| formula | symmetry | system | functional | remark | result |
|---|---|---|---|---|---|
| HfZrO4 | Pc | O-site C complexed with Hf-site Si, polar orthorhombic phase, Hf and Zr in alternate (001) planes, charge -2, at a 4-fold site of O, C1 symmetry, atom: the defect's Si, with 3 O and 1 C as neighbours | r²SCAN | the structure may be metastable in r2SCAN | largest eigenvalue of the on-site force-constant matrix (all other atoms held fixed) 35.9 eV/Å²; on-site force constant along the intermediate principal axis (all other atoms fixed) 30.8 eV/Å²; on-site force constant along the softest direction (all other atoms fixed) 25.2 eV/Å² |
| diamond cubic Si | Fd-3m | Au on Si's site next to interstitial Li, charge -1, Cs but nearly C3v symmetry, atom: the defect's Li, with 1 Au and 9 Si as neighbours | r²SCAN | - | largest eigenvalue of the on-site force-constant matrix (all other atoms held fixed) 5.35 eV/Å²; on-site force constant along the intermediate principal axis (all other atoms fixed) 3.86 eV/Å²; on-site force constant along the softest direction (all other atoms fixed) 3.78 eV/Å² |
| 2H-WSe2 | P63/mmc | Nb on W's site next to P on Se's site, 2H polytype, at the measured lattice, charge 0, Cs symmetry, atom: the defect's P, with 2 W and 1 Nb as neighbours | r²SCAN | - | largest eigenvalue of the on-site force-constant matrix (all other atoms held fixed) 14.4 eV/Å²; on-site force constant along the intermediate principal axis (all other atoms fixed) 13.5 eV/Å²; on-site force constant along the softest direction (all other atoms fixed) 12.0 eV/Å² |
| cubic Y2O3 | Ia-3 | N on O's site next to Si on Y's site, charge 0, C1 symmetry, atom: the defect's Si, with 3 O and 1 N as neighbours | r²SCAN | - | largest eigenvalue of the on-site force-constant matrix (all other atoms held fixed) 33.4 eV/Å²; on-site force constant along the intermediate principal axis (all other atoms fixed) 27.7 eV/Å²; on-site force constant along the softest direction (all other atoms fixed) 26.7 eV/Å² |
| wurtzite ZnO | P6_3mc | Zn-site Ag complexed with O-site N, charge +2, C1 but nearly Cs symmetry, atom: the defect's N, with 1 O, 1 Zn and 1 Ag as neighbours | r²SCAN | - | largest eigenvalue of the on-site force-constant matrix (all other atoms held fixed) 50.8 eV/Å²; on-site force constant along the intermediate principal axis (all other atoms fixed) 11.9 eV/Å²; on-site force constant along the softest direction (all other atoms fixed) 1.79 eV/Å² |
| diamond-cubic Ge | Fd-3m | N on Ge's site next to interstitial O, at the measured lattice, charge +1, Cs symmetry, atom: the defect's N, with 4 Ge as neighbours | r²SCAN | - | largest eigenvalue of the on-site force-constant matrix (all other atoms held fixed) 13.2 eV/Å²; on-site force constant along the intermediate principal axis (all other atoms fixed) 7.73 eV/Å²; on-site force constant along the softest direction (all other atoms fixed) 6.23 eV/Å² |
| 4H-SiC | - | C-site F complexed with Si-site Sc, 4H polytype, charge +2, C1 symmetry, atom: the defect's F, with 2 Si and 1 Sc as neighbours | r²SCAN | - | largest eigenvalue of the on-site force-constant matrix (all other atoms held fixed) 12.5 eV/Å²; on-site force constant along the intermediate principal axis (all other atoms fixed) 4.34 eV/Å²; on-site force constant along the softest direction (all other atoms fixed) 2.94 eV/Å² |
| alpha-Al2O3 | R-3c | C on O's site next to N on O's site, charge +1, C1 symmetry, atom: the defect's N, with 1 C and 3 Al as neighbours | r²SCAN | the ground state's spin is unsure | largest eigenvalue of the on-site force-constant matrix (all other atoms held fixed) 37.3 eV/Å²; on-site force constant along the intermediate principal axis (all other atoms fixed) 21.2 eV/Å²; on-site force constant along the softest direction (all other atoms fixed) 16.5 eV/Å² |
| MgO | Fm-3m | N on O's site next to Na on Mg's site, charge +4, Cs symmetry, atom: the defect's Na, with 5 O and 1 N as neighbours | r²SCAN | - | largest eigenvalue of the on-site force-constant matrix (all other atoms held fixed) 14.8 eV/Å²; on-site force constant along the intermediate principal axis (all other atoms fixed) 10.7 eV/Å²; on-site force constant along the softest direction (all other atoms fixed) 8.74 eV/Å² |
| ZB GaAs | - | Ga-site Cu complexed with Ga-site Si, charge -1, Cs symmetry, atom: the defect's Si, with 4 As as neighbours | r²SCAN | - | largest eigenvalue of the on-site force-constant matrix (all other atoms held fixed) 12.6 eV/Å²; on-site force constant along the intermediate principal axis (all other atoms fixed) 11.4 eV/Å²; on-site force constant along the softest direction (all other atoms fixed) 11.3 eV/Å² |
| monoclinic Ga2O3 | - | O-site N complexed with Ga-site Zn, charge +3, at a 4-fold site of Ga and a 3-fold site of O, C1 but nearly Cs symmetry, atom: the defect's N, with 2 O as neighbours | r²SCAN | - | largest eigenvalue of the on-site force-constant matrix (all other atoms held fixed) 36.1 eV/Å²; on-site force constant along the intermediate principal axis (all other atoms fixed) 21.2 eV/Å²; on-site force constant along the softest direction (all other atoms fixed) 7.08 eV/Å² |
| zinc blende GaP | F-43m | Ga vacancy complexed with H in an interstitial position, charge -2, C3v symmetry, atom: the defect's H, with 1 P as neighbours | r²SCAN | - | largest eigenvalue of the on-site force-constant matrix (all other atoms held fixed) 19.6 eV/Å²; on-site force constant along the intermediate principal axis (all other atoms fixed) 1.25 eV/Å²; on-site force constant along the softest direction (all other atoms fixed) 1.24 eV/Å²; H − D isotopic difference in harmonic zero-point vibrational energy (ZPVE) 62 meV |
| monoclinic ZrO2 | P2_1/c | Zr-site Si complexed with the O vacancy, charge +2, at a 4-fold site of O and a 3-fold site of O, C1 symmetry, atom: the defect's Si, with 4 O as neighbours | r²SCAN | - | largest eigenvalue of the on-site force-constant matrix (all other atoms held fixed) 37.2 eV/Å²; on-site force constant along the intermediate principal axis (all other atoms fixed) 34.5 eV/Å²; on-site force constant along the softest direction (all other atoms fixed) 30.4 eV/Å² |
| wurtzite AlN | - | Al-site B complexed with N-site S, charge -1, Cs symmetry, atom: the defect's B, with 3 N and 2 Al as neighbours | r²SCAN | - | largest eigenvalue of the on-site force-constant matrix (all other atoms held fixed) 19.0 eV/Å²; on-site force constant along the intermediate principal axis (all other atoms fixed) 14.3 eV/Å²; on-site force constant along the softest direction (all other atoms fixed) 12.5 eV/Å² |
| 2H-MoS2 | P6_3/mmc | S-site O complexed with S-site P, 2H polytype, at the measured lattice, charge -1, C3v symmetry, atom: the defect's P, with 3 Mo and 1 O as neighbours | r²SCAN | - | largest eigenvalue of the on-site force-constant matrix (all other atoms held fixed) 16.9 eV/Å²; on-site force constant along the intermediate principal axis (all other atoms fixed) 10.1 eV/Å²; on-site force constant along the softest direction (all other atoms fixed) 9.84 eV/Å² |
| o-HfO2 | Pca2_1 | H in an interstitial position complexed with an O self-interstitial, charge -3, C1 symmetry, atom: the defect's H, with 3 Hf and 3 O as neighbours | r²SCAN | - | largest eigenvalue of the on-site force-constant matrix (all other atoms held fixed) 10.5 eV/Å²; on-site force constant along the intermediate principal axis (all other atoms fixed) 6.05 eV/Å²; on-site force constant along the softest direction (all other atoms fixed) 3.40 eV/Å²; H − D isotopic difference in harmonic zero-point vibrational energy (ZPVE) 70 meV |